DFT results

HgP2 in Pna2_1, orthorhombic by HSE06 hybrid DFT => theoretical least direct gap 2.04 eV, theoretical band gap with spin-orbit coupling 1.93 eV, theoretical least direct gap with spin-orbit coupling 2.05 eV